Crystal; System; Theory; Remark; Result
hydroxylated m-ZrO2(001) at a bridging OH coverage of 7.5 nm⁻²; "surface Zr atom (bonded to 6 O, and to N of the adsorbate; 1.0 Å below the adsorbate-free surface's top heavy atom) beside the adsorbed product of the step O-H* + Hf(NMe2)4 → O-Hf(NMe2)3* + HNMe2, 0.93 nm⁻² coverage"; PBEsol ΔSCF on r²SCAN+rVV10 geometries; "its lab check passed, but had no case like this; the product may have lower forms; less sure for a transition metal in a compound"; core-level Zr 3d5/2 binding-energy shift (relative to the substrate's own line) -0.15 eV
bare a-Al2O3; "Zr atom (in Cl3Zr; bonded to 3 Cl, and to 2 O of the surface) of reacted ZrCl4 (split into Cl3Zr (on Al and O) and Cl (on Al)), 0.90 nm⁻² coverage"; HSE06 ΔSCF on r²SCAN+rVV10 geometries; "not checked against measurements; one small patch, and a learned potential made the glass; other products may be lower; less sure for a transition metal in a compound"; core-level Zr 3d5/2 binding-energy shift (relative to Zr bonded to 4 Cl in gaseous ZrCl4) -0.61 eV
α-cristobalite SiO2(101) surface with 4.9 single silanol groups per nm²; "Zr atom (in Cl2Zr; bonded to 2 Cl, and to 2 O of the surface) of the adsorbed product of the step O-H* + O-ZrCl3* → (O)2ZrCl2* + HCl (earlier: ZrCl4 binds at O-H and loses Cl as HCl), 0.61 nm⁻² coverage"; PBEsol ΔSCF on r²SCAN+rVV10 geometries; "not checked against measurements; the product may have lower forms; less sure for a transition metal in a compound"; core-level Zr 3d5/2 binding-energy shift (relative to Zr bonded to 4 Cl in gaseous ZrCl4) -0.84 eV